formula & space group & case & functional & calculated lowest direct band-gap energy E$_{dir}$ [eV] \\
\hline
Hf$_2$SnSe$_6$ & No. 162 & two-dimensional (2D) nanosheet, 4 layers & HSE06+D3 & 1.263 \\